DFT results

Formula; Case; Functional; Remark; Result
H-covered Si(111); "reaction GeCl4(g) + H* → GeCl3* + HCl(g) (exchange with a surface group; the two bonds swap partners) at a surface Si atom, 1.15 nm² cell"; transition-state theory on r2SCAN+rVV10; not checked against measurements; "common logarithm of the barrier-crossing frequency per free site, in s⁻¹, from the gas at 1 Torr and 400 °C -12.1; common logarithm of the barrier-crossing frequency per free site, in s⁻¹, from the gas at 1 Torr and 600 °C -8.6; common logarithm of the barrier-crossing frequency per free site, in s⁻¹, from the gas at 1 Torr and 800 °C -6.4; common logarithm of the barrier-crossing frequency per free site, in s⁻¹, from the gas at 1 Torr and 1000 °C -4.9; log k (base 10, s⁻¹) referenced to the adsorbed state, T = 400 °C -2.8; log k (base 10, s⁻¹) referenced to the adsorbed state, T = 600 °C 0.9"
oxygen vacancy near the HfO₂/GaN(0001) interface; 3.0 Å into the amorphous HfO2 from interface 1, the Ga face, (0001), of GaN against HfO2, at a site bonded to 3 Hf; hybrid DFT (HSE06); "one site in one model; the defect moves or rebonds away from this site"; "total spin magnetic moment (q = +2) 0.00 μB; R_min(Hf-Hf) across the vacancy (charge +2) 3.24 Å"